First-principles data

With r2SCAN, we obtain for an In atom (bonded to 5 O; to 6 O without the defect; 3.69 Å from the defect) at interstitial H (charge -1; as H on metal; nearest metals Zn at 1.7 Å, Ga at 1.8 Å, Zn at 2.2 Å, Ga at 2.9 Å and Ga at 3.1 Å) in amorphous InGaZnO4 of low density (5.53 g/cm³) (remark: not checked against measurements; a learned potential made the glass; usually not the lowest form at this charge; without the cell's charged background, about 0.2 eV higher per unit of positive charge; with the core hole its sign may differ) an initial-state In 1s binding-energy shift (relative to its element's mean in the defect-free film) of -0.26 eV and an initial-state In 1s binding-energy shift (relative to the same atom without the defect) of -0.07 eV.